DFT results

r2SCAN+rVV10 predicts that fluorinated wz-ZnO(10-10) (11.9 F/nm²) with adsorbed MoO2Cl2 (coverage 0.75 per nm², reacted: split into MoO2Cl (on F, O and Zn) and Cl (on Zn), 1 Mo-Cl bond opened) (remark: not checked against measurements; the surface is metastable, as it has a lower form; other products may be lower) has a reactive adsorption energy from the gas (negative if exothermic) of -1.87 eV. HSE06 + a hydrogenic model with r2SCAN's band mass gives Er on Mo's site in 2H-MoS2 [P63/mmc] (remark: not checked against measurements; 4f levels left out) a (0/−1) charge transition level above the VBM of 0.09 eV and a (0/−1) charge transition level below the CBM of 1.36 eV. rev-vdW-DF2 gives the band of the antisymmetric N-H stretch of weakly hydrogen-bonded NH2 bonded to Si (4 modes per cell) at the reacting site before the step N-MoF5* + NH3 → N-MoF4(NH2)* + HF (earlier: MoF6 binds at N-H and loses F as HF; one surface proton had also moved) on β-Si3N4(0001) with 6.0 NH2 and 6.0 NH per nm² (1.5 nm² cell) (remark: such values missed their lab check in r2SCAN+rVV10) an intensity-weighted mean harmonic frequency of 3506 cm^-1. RPBE + a Boltzmann size-effect model predicts that CrB-type ZrSi (orientation-averaged, single crystal, diffuse surface scattering (p = 0)) (remark: not checked against measurements; its bulk resistivity comes from a calculation that missed its lab check) has a 295 K resistivity of a 5 nm-thick film of 36.4 micro-ohm cm, a 295 K resistivity of a 10 nm-thick film of 25.8 micro-ohm cm, a 295 K resistivity of a 20 nm-thick film of 19.8 micro-ohm cm and a 295 K resistivity of a 50 nm-thick film of 16.0 micro-ohm cm. r2SCAN on r2SCAN+rVV10 geometries gives an F atom (bonded to C, and to Al of the surface) of intact adsorbed hexafluorobutadiene on clean (0001)-oriented α-Al2O3 surface (adsorption density 0.73 nm⁻²) a F Bader charge (ground state) of -0.69 e, a Q_Bader of F (final state, incl. core-hole charge) of 0.00 e and a change in adsorbate Bader electron population from the ground state to the core-hole state (overestimates electron transfer) of 0.19. PBEsol + Boltzmann transport gives L12 Al3Li(111) with a flat, clean surface (1×1 surface unit cell) (remark: the same calculation in r2SCAN missed its lab check on pure metals) a surface diffuseness 1 − p (0 = fully specular) of 0.685, a thickness-normalized surface resistivity contribution, Δρ·t per surface, thick film of 9.68 μΩ cm nm, a complement of the specularity parameter, 1 - p, before structural relaxation (0 for specular scattering) of 0.679 and a Δρ·d per surface, thick-film limit, p = 0 of 14.14 μΩ cm nm. HSE06 on r2SCAN geometries predicts that an O atom (bonded to 1 In, 1 Ga and 1 Zn; 3.43 Å from the defect) at interstitial H (charge -1; as H on metal; nearest metals Zn at 1.7 Å, Zn at 1.7 Å, Ga at 3.3 Å, Zn at 3.5 Å and In at 3.7 Å) in amorphous InGaZnO4 of low density (5.53 g/cm³) (remark: such values missed their lab check; a learned potential made the glass; usually not the lowest form at this charge) has an electric quadrupole coupling constant C_Q of the O-17 nucleus of 5.02 MHz. transition-state theory on HSE06-D3(BJ)//r2SCAN+rVV10 with a CCSD(T) cluster correction gives the reaction O-H* + BMe3 → O-BMe2* + CH4 (first ligand exchange) on α-cristobalite SiO2(101) with a single-silanol surface concentration of 4.9 × 10¹⁴ cm⁻² (periodic cell with a 1.63 nm² cross section) (remark: r2SCAN+rVV10 missed its lab check on barriers) a log10 of the barrier-crossing rate in s⁻¹ per vacant site from the gas phase at 100 °C and 1 Torr of -8.9, a log10 of the barrier-crossing rate in s⁻¹ per vacant site from the gas phase at 200 °C and 1 Torr of -7.0, a log10 of the barrier-crossing rate in s⁻¹ per vacant site from the gas phase at 300 °C and 1 Torr of -5.8, a log10 of the barrier-crossing rate in s⁻¹ per vacant site from the gas phase at 400 °C and 1 Torr of -4.8, a log10(k/s⁻¹) from the adsorbed state at 100 °C of -2.6 and a log10(k/s⁻¹) from the adsorbed state at 200 °C of 0.3. HSE06 on r2SCAN+rVV10 geometries gives Lu/Nb co-doped orthorhombic Pbcn Hf0.5Zr0.5O2 with 12.5% Lu and 12.5% Nb on the cation sites (zero stress, one Hf12Zr12Lu4Nb4O64 special quasirandom structure (SQS)) (remark: not checked against measurements) a calculated energy band gap (counting any defect levels) of 5.15 eV. DFT-PBEsol predicts that yttrium and tantalum co-doped HfO2, antipolar orthorhombic phase (Pbca), at 3.12% and 3.12% of cation sites, respectively (zero stress, one Hf30YTaO64 special quasirandom structure (SQS)) (remark: not checked against measurements) has an energy relative to the polar orthorhombic Pca2_1 phase of -16.8 meV per formula unit. optB88-vdW//rev-vdW-DF2 predicts that decomposition of adsorbed CH3NH2 to adsorbed CH3 and adsorbed NH2 on the Mo(110) surface (remark: the same calculation in rev-vdW-DF2 missed its lab check; a lower path, on which other bonds change too, may exist; probably too high; only an estimate, as no saddle converged) has a barrier height from the adsorbed reactant to the transition state of 1.49 eV and an E_a,app (from the gas-phase reactant) of 0.18 eV. rev-vdW-DF2 gives Ru(C6H6)(chd) adsorbed on Ru(0001) precovered with 7.5 NH per nm² (1.59 nm² cell, chd: 1,3-cyclohexadiene) a maximum Ru-C bond length within the adsorbate of 2.29 Å and a maximum C–C bond distance in the adsorbate of 1.54 Å. ωB97M-V//ωB97X-D3(BJ) predicts that gaseous CoCl(CO)2 (name: dicarbonylchlorocobalt) (remark: not checked against measurements) has a vertical IE of 8.96 eV and an IE_ad of 8.45 eV. r2SCAN+rVV10 gives wurtzite AlN alloyed with Mg and Si at 8.33% and 8.33% of the cation sites, respectively ((0001) thin film under -3% biaxial strain, one quasirandom Al40Mg4Si4N48 supercell) a mean Born effective charge of N, ⊥ c of -2.52 e and an average cc component of the Born effective charge tensor of N of -2.65 e. ωB97X-D3(BJ) predicts that gaseous SnH3(SiMe3)⁺ (doublet, cation of: trihydrido(trimethylsilyl)tin) has a net atomic charge of tin in the Hirshfeld scheme of 0.52 e, a Hirshfeld charge on each terminal H atom bonded to the central Sn of -0.03 e, a Hirshfeld charge on the trimethylsilyl ligand of 0.58 e, a Hirshfeld spin population on the Sn atom of 0.42, a Hirshfeld atomic spin population of each lone hydrogen atom on the central tin of 0.03 and a Hirshfeld spin population on the trimethylsilyl ligand of 0.48. harmonic transition-state theory on r2SCAN+rVV10//rev-vdW-DF2 predicts that the elementary step CHOH* + * → COH* + H* on W(110) (remark: the same calculation in rev-vdW-DF2 missed its lab check on barriers) has a log₁₀ of the forward rate constant k_f (s⁻¹) at 200 °C of 12.1, a log₁₀ of the forward rate constant k_f (s⁻¹) at 300 °C of 12.2, a log₁₀ of the forward rate constant k_f (s⁻¹) at 400 °C of 12.4 and a log10 of the site-normalized backward rate constant in s⁻¹ at unit coverages, 300 °C of 2.5. DFT (LDA) gives the polar Pca2₁ phase of HfO2 with 3.12 cat.% Sr and compensating vacancies on 1.56% of O sites ((001) thin film under +2% biaxial strain, one quasirandom Hf31SrO63 supercell) (remark: not checked against measurements) a direction-averaged clamped-strain static permittivity of 23.4, an ε_zz^S (static, z along the film normal) of 23.3, an average high-frequency dielectric constant ε_∞ of 5.09, an ε_a at fixed strain (static, long axis) of 20.8, an ε_22(0), electronic plus ionic, at fixed strain of 26.0 and a static dielectric constant along the polar c axis at fixed strain of 23.3. optB88-vdW on rev-vdW-DF2 geometries predicts that an ordered monolayer of the phosphonic acid C18H39O3P (R-PO(OH)2 → RPO3H* + H*, R = octadecyl, H* on a surface anion) on bare monoclinic WO3(001) substrate (remark: not checked against measurements; a small difference, which magnifies errors; at one density or more, protons moved, so the layer isn't quite the equation's product) has an energy change per molecule added on taking the packing density from 1.84 to 3.69 per nm² (negative if energy is released) of -4.2 eV. r2SCAN+rVV10 gives wurtzite AlN with Y on 16.7% of the cation sites, with the dopants filling adjacent basal planes in turn (stress-free, Al40Y8N48 cell) (remark: this method missed its lab check) a high-frequency dielectric constant perpendicular to the c axis of 4.92 and an ε∞ (E ∥ c) of 4.79. PBEsol at r2SCAN's lattice predicts that Nb on Hf's site next to interstitial H in monoclinic HfO2 [P21/c] (charge +1, C1 symmetry, local vibrational mode: the 2nd highest of 2, a bend or wag of H across its bond to O) has a mode frequency (harmonic) of 924 cm^-1. CCSD(T)//PBE0-D3(BJ) gives the gas-phase reaction MgCl(NEtMe) → MgCl + NEtMe (remark: not checked against measurements) a bond dissociation energy at 298 K (as an enthalpy) of 294.0 kJ/mol. r2SCAN+rVV10//rev-vdW-DF2 gives Ta(CH3)Cl4* + H* → TaCl4* + CH4* on Al-terminated Al3Ta(110) (remark: this method puts whole depositions too far uphill; the program warned about an electronic state) a reaction energy with each species adsorbed separately of -1.30 eV. r2SCAN on r2SCAN+rVV10 geometries gives reacted SiH2Cl2 (split into ClH2Si (on Ti) and Cl (on Ti)) on bare TiN(100) (coverage 0.86 per nm²) (remark: other products may be lower) a work function Φ of the adsorbate/substrate system of 4.26 eV. RPBE//rev-vdW-DF2 gives N2H4* dissociation into NH2NH* + H* on the Rh(111) surface at an acac coverage of 1.9 nm⁻² (1.57 nm² cell, acac: acetylacetonate) (remark: the barrier may be too high, as the path starts above the reactants' lowest state; the clean surface's cell may differ in width) an E_TS(covered) − E_TS(clean), both relative to the gas phase of 0.14 eV. DFT (LDA) predicts that yttrium and niobium co-doped HfO2, antipolar orthorhombic phase (Pbca), at 12.5% and 12.5% of cation sites, respectively (zero stress, one Hf24Y4Nb4O64 special quasirandom structure (SQS)) (remark: not checked against measurements) has an energy relative to the polar orthorhombic Pca2_1 phase of -14.5 meV per formula unit. LAK on r2SCAN geometries gives an O atom (bonded to 2 Ga and 1 Zn; 3.89 Å from the defect) at interstitial H (charge -1; as a hydroxyl; nearest metals Ga at 2.5 Å, Ga at 2.5 Å, Zn at 2.5 Å, Zn at 2.6 Å and Zn at 2.8 Å) in amorphous Ga-Zn mixed oxide with a molar Ga-to-Zn ratio of 1:1 (remark: such values missed their lab check; a learned potential made the glass; metals trap two of the electrons, and in HSE06 such forms are almost never as stable as charge +1; the sign means little, as η is near 1) an electric quadrupole coupling constant C_Q of the O-17 nucleus of -4.64 MHz. r2SCAN+rVV10//rev-vdW-DF2 gives SiH2Cl2* on Co/Si-terminated CoSi(100) (remark: the same calculation in rev-vdW-DF2 missed its lab check on binding energies; some starts fell apart, so it may be short-lived; the slab's lower magnetic state isn't used) a ΔG_ads (harmonic approximation, 200 °C, 10 Pa) of -0.60 eV, a ΔG_ads (harmonic approximation, 300 °C, 10 Pa) of -0.35 eV and a ΔG_ads (harmonic approximation, 400 °C, 10 Pa) of -0.09 eV. DFT-HSE06 gives an O vacancy (charge +1; the missing O was bonded to 3 Ga; nearest metals Ga at 1.9 Å, Ga at 2.0 Å, Ga at 2.2 Å, Ga at 3.1 Å and Ga at 3.3 Å) in a-Ga2O3 (remark: not checked against measurements; a learned potential made the glass) an energy relative to the average of the two neighboring charge states (positive if this form is never stable) of 0.38 eV. r2SCAN + T-matrix and Boltzmann transport gives the Al_{Si} defect in 4H-SiC [P63mc] (4H structure, h site of the Si sublattice, defect charge -1, scattering by free carriers omitted, mean over directions) (remark: this method missed its lab check on dopants that give free carriers; the defect's scattering is probably a little low) a n_defect for a 10% reduction in κ_L at room temperature of 1e+20 cm⁻³. ωB97M-V//ωB97X-D3(BJ) gives the fragmentation of gaseous RhCl2(OH) into RhCl2 and OH⁻ upon electron capture (remark: not checked against measurements; a ground state's spin is unsure) a thermochemical threshold at 0 K of 0.39 eV. rev-vdW-DF2 on r2SCAN+rVV10 geometries predicts that the reaction Si-C + H2O → Si-OH + H-C of one molecule with one Si-C bond in amorphous SiBCN containing 8 atomic percent hydrogen (modeled as Si28B24N54C8H10) (for one 1.82 Å bond between the attacked Si (bound to 3 N, 1 C) and the leaving C (bound to 1 B, 2 Si, at 106° and 133° to the bond), selected for a low-energy transition state) (remark: the same calculation in r2SCAN+rVV10 missed its lab check on reaction energies; the glass is a bond-switching model; other bonds change too; this glass's gap and easiest reactions may be those of defects; the attacked bond doesn't fully break; counted from a lower form of the glass) has an energy of the product minus that of the free molecule plus the empty glass of -0.81 eV. rev-vdW-DF2 gives Ta_3 cluster on monolayer WS2 (best structure from the search, no reaction with the substrate) (remark: the same calculation in r2SCAN+rVV10 missed its lab check; a much lower form may have been missed; rests on an intact structure that is metastable against reacting with the surface) a dissociation energy for loss of one atom as an isolated adatom of 4.73 eV.